{"compound": "antimonselite (Sb2Se3)", "system": "Se-site B (B_Se), Wyckoff 4c, CN = 5 (Sb), d_avg = 3.00 Å", "method": "r2SCAN+rVV10 with HSE06 band edges", "q_min (lowest stable charge state) [e]": -3}
{"compound": "gas-phase oxidative addition of HBr to Rh(Me-amd)(CO) to give RhH(Me-amd)Br(CO)", "system": "Me-amd: N,N'-dimethylacetamidinate", "method": "r2SCAN-D4//ωB97X-D3(BJ)", "remark": "the same calculation in ωB97M-V missed its lab check on transition metals' reaction enthalpies", "ΔH of reaction at 298 K [kJ mol⁻¹]": -181.8}
{"compound": "C dangling bond (backed by three Si, a C adatom on the hollow site) with added H near the interface of SiO2 on the polar faces of 4H-SiC (model 3)", "system": "0.4 Å into a-SiO2 from interface 1, SiO2/4H-SiC(0001) (Si face)", "method": "HISS", "remark": "one site in one model; one charge is only metastable; a lower structure may be missing; the same calculation in HSE06 missed its lab check", "0/-1 trap level above the valence band edge of 4H-SiC [eV]": 3.93}
{"compound": "otherwise Cl-covered Ge(001)-2×1", "system": "band of the rock of SiH3 bonded to Ge (2 modes per cell) at the reacting site after the step SiH4(g) → SiH3* + H* (at the two atoms of one dimer (bare Ge and bare Ge)), 2.6 nm² cell", "method": "r2SCAN+rVV10", "remark": "not checked against measurements; the product may have lower forms", "IR intensity per cell from the dynamic dipole normal to the surface [km/mol]": 0.9}
{"compound": "a bilayer of BiTeBr (Te-Bi-Br from the bottom) in AbC CaB stacking", "system": "sites lettered from the bottom, anions in capitals", "method": "optB86b-vdW", "remark": "not checked against measurements; sensitive to the choice of valence shells", "relative energy with respect to AbC AbC stacking [meV per unit cell]": 93.20, "vertical distance between the nearest atomic planes of adjacent layers [angstrom]": 3.839}
{"compound": "freestanding rutile-type TiO2 (P42/mnm) nanosheet with (110) faces and a thickness of 6 cation layers", "system": "2 × 1 lateral supercell, no passivation, Sr_Ti ×1 and V_O ×1 per 38 Å² cell, dopants in the outermost cation plane", "method": "r2SCAN+rVV10", "remark": "this method missed its lab check", "E_seg relative to the middle of the film (negative means favorable) [eV per Sr]": -1.660}
{"compound": "polar o-Hf0.5Zr0.5O2 co-doped on the cation sublattice with La (6.25%) and W (3.12%)", "system": "cell and ions relaxed to zero stress, single Zr15Hf14La2WO64 SQS cell, single-domain state, 1 along the long axis, 3 along P measured from the fluorite phase", "method": "HSE", "remark": "not checked against measurements", "C11 [GPa]": 238, "C22 [GPa]": 369, "C33 [GPa]": 367, "C23 [GPa]": 115, "C13 [GPa]": 64, "C12 [GPa]": 89}
{"compound": "monoclinic HfO2(-111) bearing 2.3 terminal OH and 2.3 bridging OH per nm² (hydroxylated)", "system": "reaction O-H* + O-WF5* → (O)2WF4* + HF (later ligand exchange; following O-H* + WF6 → O-WF5* + HF; the grafted W is bonded to two O of the surface), in-plane supercell area of 1.31 nm²", "method": "HSE06-D3(BJ)//r2SCAN+rVV10", "position of the reacted slab's lowest empty electronic state relative to E_vac after release of any product gas [eV]": -4.30}
{"compound": "gas-phase abstraction Ti(N(CH3)2)2Cl2 + CH3 → Ti(CH3NCH2)(N(CH3)2)Cl2 + CH4", "method": "transition-state theory with Eckart tunneling on ωB97M-V//ωB97X-D3(BJ)", "remark": "not checked against measurements", "log₁₀ reaction probability per collision (100 °C, high-pressure limit)": -8.6, "log₁₀ reaction probability per collision (200 °C, high-pressure limit)": -7.9, "log₁₀ reaction probability per collision (300 °C, high-pressure limit)": -7.3, "log₁₀ reaction probability per collision (400 °C, high-pressure limit)": -6.8}
{"compound": "gaseous Si(OH)2(OEt)2", "system": "name: diethoxydihydroxysilane", "method": "CCSD(T)//ωB97X-D3(BJ)", "remark": "not checked against measurements", "vertical ionization energy [eV]": 10.61, "IE_ad [eV]": 9.72}
{"compound": "CoSi2", "space_group": "Fm-3m, #225", "system": "Ar interstitial defect (Ar_i), Ar displaces one Co atom and takes its lattice site, in equilibrium with Ar at 1 bar, neglecting compound formation", "method": "PBEsol on rescaled r2SCAN geometries", "remark": "not checked against measurements", "log10 of the argon solubility (atoms per host atom) at 100 °C": -103.1, "log10 of the argon solubility (atoms per host atom) at 400 °C": -60.0, "log10 of the argon solubility (atoms per host atom) at 800 °C": -39.9}
{"compound": "V_O near the orthorhombic HfO2(100)/amorphous SiO2 interface", "system": "interface 2, 3.0 Å deep in orthorhombic HfO2, Hf coordination 4", "method": "HSE", "remark": "one site in one model; a metastable level; this method missed its lab check", "vertical transition level εv(0 → -1) above the orthorhombic HfO2 valence band maximum [eV]": 6.16, "lattice relaxation energy following the vertical 0 → -1 transition [eV]": 0.79, "vertical transition level εv(-1 → 0) above the orthorhombic HfO2 valence band maximum [eV]": 4.28, "lattice relaxation energy following the vertical -1 → 0 transition [eV]": 1.09, "configuration coordinate displacement ΔQ for the 0/-1 transition [amu^½ Å]": 4.7}
{"compound": "PH3 on alpha-cristobalite SiO2(101) bearing 4.9 surface NH2 groups per nm²", "system": "intact molecule, surface coverage 0.61 nm^-2", "method": "r2SCAN+rVV10", "remark": "not checked against measurements; the surface is metastable, as it has a lower form", "binding energy to the surface (negative if bound) [eV]": -0.30}
{"compound": "adsorbate-free Nb(110) surface", "system": "ordered monolayer of the amine C12H27N (R-NH2 → RNH2*, R = dodecyl), molecular coverage 5.21 nm⁻², 2 per periodic cell", "method": "optB88-vdW on rev-vdW-DF2 geometries", "remark": "not checked against measurements; noisy by about 0.05 eV", "bare-substrate work function [eV]": 4.70}
{"compound": "reaction Al(N(CH3)2)3* → Al(N(CH3)2)2* + N(CH3)2* on Al-terminated RuAl(100) precovered with 2.5 (Cp) per nm²", "system": "in-plane cell area 1.61 nm²", "method": "RPBE//rev-vdW-DF2", "remark": "it binds differently on the clean surface; the top lies below the separated reactants or products", "coverage-induced shift of the transition-state energy from its clean-surface value, both relative to the gas phase [eV]": 2.73}
{"compound": "amorphous In-Ga-Zn oxide (In:Ga:Zn = 1:1:4)", "system": "Zn atom (bonded to 5 O; to 4 O without the defect; 2.73 Å from the defect) at interstitial H (charge -1; as a hydroxyl; nearest metals Zn at 2.5 Å, Zn at 2.5 Å, In at 2.7 Å, Zn at 2.7 Å and Zn at 2.8 Å)", "method": "r²SCAN", "remark": "such values missed their lab check; a learned potential made the glass; metals trap two of the electrons, and in HSE06 such forms are almost never as stable as charge +1; includes a lasting rearrangement of the glass", "electric quadrupole interaction constant C_Q(⁶⁷Zn) [MHz]": 17.8, "asymmetry parameter of the nuclear quadrupole interaction": 0.80}
{"compound": "clean (10-10) surface of wurtzite ZnO", "system": "surface Zn atom (bonded to 3 O, and to F of the adsorbate; level with the adsorbate-free surface's top heavy atom) beside reacted ClF3 (split into ClF2 (on O and Zn) and F (on Zn)), surface concentration Γ = 0.75 nm⁻²", "method": "HSE06 ΔSCF on r2SCAN+rVV10 geometries", "remark": "its lab check passed, but had no case like this; its calibration, in a metal, may not carry over; other products may be lower", "Zn 2p3/2 binding energy (referenced to the vacuum level of the adsorbate-free surface, calibrated to one measured line) [eV]": 1026.35}
{"compound": "h-BN", "space_group": "P63/mmc", "system": "Be on B's site next to C on B's site, at the measured lattice, charge 0", "method": "r²SCAN", "remark": "such values missed their lab check", "initial-state ΔBE(N 1s) vs. defect-free crystal (single atom at r = 0.7 Å from defect center) [eV]": 0.48, "initial-state ΔBE(N 1s) vs. defect-free crystal (single atom at r = 1.9 Å from defect center) [eV]": 1.56, "initial-state ΔBE(N 1s) vs. defect-free crystal (single atom at r = 2.0 Å from defect center) [eV]": -1.47, "initial-state ΔBE(N 1s) vs. defect-free crystal (single atom at r = 2.6 Å from defect center) [eV]": 1.66, "initial-state ΔBE(N 1s) vs. defect-free crystal (single atom at r = 2.7 Å from defect center) [eV]": -1.64, "initial-state ΔBE(N 1s) vs. defect-free crystal (single atom at r = 3.1 Å from defect center) [eV]": 0.01}
{"compound": "c-BAs", "system": "Be-C pair (Be_B–C_As), lowest formation energy configuration for each q", "method": "r²SCAN", "remark": "the pair may not be bound; not checked against measurements", "(1-/2-) charge transition level above the VBM [eV]": 0.34, "pressure coefficient of ε(-1/-2) − EV [meV/GPa]": -1, "d[EC − ε(-1/-2)]/dP [meV/GPa]": -6}
{"compound": "third transition state in the aqueous cleavage of the Si-H bond of SiH2(NH2)-H (a cluster model of hydrogen-rich nitride or polysilazane) by HF", "system": "3 further explicit waters, etchant at 1 mol/L, associative path; at this point: Si-H breaks and 3 H transfers", "method": "ωB97M-V/SMD//B3LYP-D4", "Si–H(leaving group) Wiberg bond index": 0.51, "intrinsic atomic orbital partial charge on the central silicon atom [e]": 1.19, "charge of the departing H atom in the intrinsic atomic orbital basis [e]": -0.31}
{"compound": "W", "space_group": "Im-3m", "system": "ordered alloy with Y on 1 of 16 W sites, neutral W15Y cell of symmetry Pm-3m, in tension along [100], other stresses relaxed", "method": "RPBE", "remark": "not checked against measurements; earlier instabilities weren't tested", "ideal tensile strength (first maximum of the true stress) [GPa]": 23.9, "engineering tensile strain at peak stress [%]": 15, "ideal tensile strength change (σ_alloy − σ_host)/σ_host [%]": -12.8}
{"compound": "gaseous GaMe2(SiMe3)", "system": "name: dimethyl(trimethylsilyl)gallium", "method": "G0W0@ωB97X-D3(BJ)//ωB97X-D3(BJ)", "binding energy of occupied level 1 counted down from the HOMO, degenerate levels counted once [eV]": 8.5}
{"compound": "MoSe2 (2H polytype, P63/mmc) containing 3.2×10²⁰ Br atoms per cm³ on 1% of its Se lattice sites", "system": "layered bulk, periodic dopants (q = 0), undoped r2SCAN+rVV10 cell, w/o SOC", "method": "r2SCAN on r2SCAN+rVV10 geometries", "remark": "not checked against measurements", "proportion of the CBM wavefunction residing on Br [%]": 1.8, "exchange splitting of the conduction band minimum (minority minus majority spin) [eV]": 0.023}
{"compound": "hydrogen-passivated Si0.5Ge0.5(100)-2×1 surface with a single H bonded to every dimer atom", "system": "etch step (*Ge)GeH3 + *Ge-H → *Ge + *Ge + GeH4(g) (GeH4 leaving, with a neighbour's H; once the site has reacted with 2 H2), simulation cell of 1.22 nm²", "method": "rev-vdW-DF2//r2SCAN+rVV10", "remark": "r2SCAN+rVV10 missed its lab check on desorption; may include the relief of strain in an etched pit; one random arrangement of the alloy", "ΔE for the reaction giving separated products [eV]": 1.07, "desorption energy E_des of the volatile product [eV]": 0.26}
{"compound": "fluorite PtAl2(110) with a flat, clean surface", "system": "surface cell area 148 Å²", "method": "LAK + Boltzmann transport", "remark": "the same calculation in r2SCAN missed its lab check on pure metals", "diffuse scattering fraction 1 - p (0 for specular scattering)": 0.356, "one surface's contribution to (ρ − ρ0)d in a thick film, averaged over all current directions [μΩ cm nm]": 5.18, "(ρ − ρ_bulk)·d per surface of a thick film, current parallel to [1-10] [μΩ cm nm]": 4.17, "(ρ − ρ_bulk)·d per surface of a thick film, current parallel to [001] [μΩ cm nm]": 6.18, "degree of diffuse electron scattering 1 - p without relaxation (0 when purely specular)": 0.271, "(ρ − ρ_bulk)·d per surface of a thick film in the fully diffuse limit [μΩ cm nm]": 14.56}
{"compound": "Si(100)-(2×1), with one H on each dimer atom", "system": "reaction Si-H* + GeBr4 → Si-GeBr3* + HBr (ligand exchange on a hydrogen-ended surface), 1.18 nm² cell", "method": "r2SCAN+rVV10", "remark": "its k-points omit Γ, so the gap may be too wide", "position of the reacted slab's lowest empty electronic state relative to E_vac after release of any product gas [eV]": -4.17}
{"compound": "zinc-blende ZnS(110) with 1 ML of H2S (one per surface Zn), one-third dissociated into SH and H", "system": "band of the S-H stretch of SH bonded to Zn (one mode per cell) at the reacting site before the step S-H* + MoO2Cl2 → S-MoO2Cl* + HCl, in-plane cell area of 1.2 nm²", "method": "rev-vdW-DF2", "remark": "not checked against measurements", "IR intensity per cell from the dynamic dipole normal to the surface [km/mol]": 0.1}
{"compound": "α-Al2O3", "system": "F-N pair (F_O–N_O), charge +1, spin 1/2, about C1 symmetry, nucleus: N with 4 Al at 1.88 to 2.10 Å, part of the defect and with the most spin", "method": "HSE", "nitrogen-14 hyperfine interaction tensor eigenvalue closest to zero [MHz]": -18.2, "¹⁴N HFC principal value Aii (second largest in magnitude) [MHz]": -18.3, "A(¹⁴N) principal value (largest in magnitude) [MHz]": 96.9, "part of the ¹⁴N hyperfine constant a_iso due to core-electron spin polarization [MHz]": -37.5}
{"compound": "hydrogen interstitial (H_i) in a-In-W-Zn-O with In:W:Zn = 3:1:2", "system": "155-atom supercell, sample 4, EF at the CBM, referenced to ½H2", "method": "HISS", "remark": "a learned potential made the glass; not checked against measurements", "ΔEf of the most stable configuration among the sites, q = +1 [eV]": -0.68, "minimum formation energy across sites in the -1 charge state, excluding non-hydride configurations at -1 [eV]": -0.23}
{"compound": "bare r-SnO2(110) (r = rutile)", "system": "reaction Sn* + TaF5(g) → [1 Ta in Sn's place, with 1 F adsorbed]* + SnF4(g) at a top Sn atom (originally bonded to 5 O), surface area of 1.29 nm² per cell", "method": "r2SCAN+rVV10", "remark": "not checked against measurements; sensitive to the slab's thickness", "ΔE_conv [eV]": 1.07}
{"compound": "amorphous oxide with a metal composition of In:Ga:Zn = 1:3:6", "system": "Zn atom (bonded to 4 O; 3.19 Å from the defect) at an O vacancy holding two H (charge +2; as one H on metal and a hydroxyl; the missing O was bonded to 1 Ga and 3 Zn; nearest metals Ga at 1.6 Å, Zn at 2.1 Å, Zn at 2.1 Å, Zn at 2.6 Å and In at 3.4 Å)", "method": "HSE06 on r2SCAN geometries", "remark": "such values missed their lab check; a learned potential made the glass", "electric quadrupole interaction constant C_Q(⁶⁷Zn) [MHz]": 31.2}
{"compound": "SiMe3(NMe2) adsorbed on AlN(0001), with three F for every four top Al atoms", "system": "coverage 1.00 per nm², intact", "method": "r2SCAN+rVV10", "remark": "the slab has an unscreened polarization field; a bond of the surface opens", "energy cost of deforming the surface to its adsorbed geometry [eV]": 2.10, "ΔE_def of the adsorbate [eV]": 1.00, "interaction energy of the deformed adsorbate and surface [eV]": -5.50, "E_ads,nl (nonlocal dispersion part of the adsorption energy) [eV]": -0.63}